wz-AlN:Ca,Si with 8.33% Ca and 8.33% Si as percentages of all cation sites, (0001) thin film under +1% biaxial strain, one quasirandom Al₄₀Ca₄Si₄N₄₈ supercell by r2SCAN+rVV10 => average effective coordination number of N 3.7, mean bond length of nitrogen atoms 1.891 Å
wz-AlN:Mg,Mo with 6.25% Mg and 2.08% Mo as percentages of all cation sites, fully relaxed, single Al₄₄Mg₃MoN₄₈ SQS by r2SCAN+rVV10 => average effective coordination number of N 3.9, mean bond length of nitrogen atoms 1.896 Å
(Zn, Nb)-codoped GaN in the rocksalt structure (16.7% and 8.33% of cation sites, respectively), fully relaxed, single Ga₃₆Zn₈Nb₄N₄₈ SQS by r2SCAN+rVV10 => average effective coordination number of N 5.7, mean bond length of nitrogen atoms 2.116 Å
h-BN-like Al₀.₇₅Sc₀.₂₅N with 16.7% Ga substitution on the cation sublattice, layers constrained to be planar, +1% biaxial strain relative to the wurtzite phase's (0001) plane, one Al₂₈Sc₁₂Ga₈N₄₈ SQS cell by r2SCAN+rVV10 => average effective coordination number of N 3.6, mean bond length of nitrogen atoms 1.909 Å
wz-GaN:Mg,Ta with 16.7% Mg and 8.33% Ta as percentages of all cation sites, fully relaxed, single Ga₃₆Mg₈Ta₄N₄₈ SQS by r2SCAN+rVV10 => average effective coordination number of N 3.9, mean bond length of nitrogen atoms 1.964 Å
wurtzite Al₀.₆₇Sc₀.₃₃N with 18.8% Zn on the cation sublattice compensated by V_N on 6.25% of N sites, fully relaxed, single Al₂₃Sc₁₆Zn₉N₄₅ SQS by r2SCAN+rVV10 => average effective coordination number of N 3.8, mean bond length of nitrogen atoms 1.957 Å
(Mg, Zr)-codoped AlN in the rocksalt structure (12.5% and 12.5% of cation sites, respectively), fully relaxed, single Al₃₆Mg₆Zr₆N₄₈ SQS by r2SCAN+rVV10 => average effective coordination number of N 5.8, mean bond length of nitrogen atoms 2.071 Å
wurtzite AlN with Ca on 4.17% of the cation sites and Hf on 4.17% of the cation sites, stress-free, one quasi-random Al44Ca2Hf2N48 cell by r2SCAN+rVV10 => average effective coordination number of N 3.9, mean bond length of nitrogen atoms 1.903 Å
wurtzite AlN with Zn on 8.33% of the cation sites and Sn on 8.33% of the cation sites, stress-free, one quasi-random Al40Zn4Sn4N48 cell by r2SCAN+rVV10 => average effective coordination number of N 3.9, mean bond length of nitrogen atoms 1.911 Å
wz-AlN:Mg,Ta with 25% Mg and 12.5% Ta as percentages of all cation sites, (0001) thin film under -2% biaxial strain, one quasirandom Al₃₀Mg₁₂Ta₆N₄₈ supercell by r2SCAN+rVV10 => average effective coordination number of N 3.8, mean bond length of nitrogen atoms 1.917 Å
Al₀.₇₅Sc₀.₂₅N in the zinc blende structure with calcium occupying 18.8% of the cation sites and compensating vacancies at 6.25% of the nitrogen sites, fully relaxed, single Al₂₇Sc₁₂Ca₉N₄₅ SQS by r2SCAN+rVV10 => average effective coordination number of N 3.4, mean bond length of nitrogen atoms 1.956 Å
Ca/Zr co-substituted AlN in the layered hexagonal phase, kept flat, with cation-site fractions of 8.33% and 8.33%, respectively, fully relaxed, single Al₄₀Ca₄Zr₄N₄₈ SQS by r2SCAN+rVV10 => average effective coordination number of N 4.3, mean bond length of nitrogen atoms 1.980 Å
zinc-blende Al₀.₆₇Sc₀.₃₃N co-doped with 4.17% Ca on the cation sublattice and 4.17% O on the anion sublattice, fully relaxed, single Al₃₀Sc₁₆Ca₂N₄₆O₂ SQS by r2SCAN+rVV10 => average effective coordination number of N 3.8, mean bond length of nitrogen atoms 1.956 Å, average effective coordination number of O 3.4, mean bond length of oxygen atoms 1.985 Å
cation-deficient wurtzite Al₀.₇₅Sc₀.₂₅N with 2.08% of cation sites vacant to compensate Zr on 6.25% of cation sites, (0001) thin film under +3% biaxial strain, one quasirandom Al₃₂Sc₁₂Zr₃N₄₈ supercell by r2SCAN+rVV10 => average effective coordination number of N 3.8, mean bond length of nitrogen atoms 1.969 Å
w-Al₀.₆₇Sc₀.₃₃N:(Ca,O) with Ca substituting 8.33% of cations and O substituting 8.33% of anions, fully relaxed, single Al₂₈Sc₁₆Ca₄N₄₄O₄ SQS by r2SCAN+rVV10 => average effective coordination number of N 3.7, mean bond length of nitrogen atoms 1.960 Å, average effective coordination number of O 3.2, mean bond length of oxygen atoms 1.973 Å
rock salt AlN with Ca on 4.17% of the cation sites and Si on 4.17% of the cation sites, stress-free, one quasi-random Al44Ca2Si2N48 cell by r2SCAN+rVV10 => average effective coordination number of N 5.8, mean bond length of nitrogen atoms 2.024 Å
layered hexagonal (held flat) Al0.75Sc0.25N with La on 8.33% of the cation sites, stress-free, one quasi-random Al32Sc12La4N48 cell by r2SCAN+rVV10 => average effective coordination number of N 4.1, mean bond length of nitrogen atoms 2.013 Å
Zn/Hf co-substituted AlN in the layered hexagonal phase, kept flat, with cation-site fractions of 12.5% and 12.5%, respectively, fully relaxed, single Al₃₆Zn₆Hf₆N₄₈ SQS by r2SCAN+rVV10 => average effective coordination number of N 4.4, mean bond length of nitrogen atoms 1.977 Å
zinc blende GaN with Ca on 16.7% of the cation sites and Si on 16.7% of the cation sites, stress-free, one quasi-random Ga32Ca8Si8N48 cell by r2SCAN+rVV10 => average effective coordination number of N 3.3, mean bond length of nitrogen atoms 1.910 Å
Zn/Zr co-substituted AlN in the layered hexagonal phase, kept flat, with cation-site fractions of 25% and 25%, respectively, fully relaxed, single Al₂₄Zn₁₂Zr₁₂N₄₈ SQS by r2SCAN+rVV10 => average effective coordination number of N 4.2, mean bond length of nitrogen atoms 2.018 Å
layered hexagonal (held flat) Al0.67Sc0.33N with La on 8.33% of the cation sites, stress-free, one quasi-random Al28Sc16La4N48 cell by r2SCAN+rVV10 => average effective coordination number of N 4.2, mean bond length of nitrogen atoms 2.034 Å
rock salt AlN with Ca on 12.5% of the cation sites and Ti on 12.5% of the cation sites, stress-free, one quasi-random Al36Ca6Ti6N48 cell by r2SCAN+rVV10 => average effective coordination number of N 5.6, mean bond length of nitrogen atoms 2.066 Å
wz-AlN:Mg,Sn with 4.17% Mg and 4.17% Sn as percentages of all cation sites, fully relaxed, single Al₄₄Mg₂Sn₂N₄₈ SQS by r2SCAN+rVV10 => average effective coordination number of N 3.9, mean bond length of nitrogen atoms 1.900 Å
wz-AlN:Zn,Si with 8.33% Zn and 8.33% Si as percentages of all cation sites, (0001) thin film under -3% biaxial strain, one quasirandom Al₄₀Zn₄Si₄N₄₈ supercell by r2SCAN+rVV10 => average effective coordination number of N 3.9, mean bond length of nitrogen atoms 1.851 Å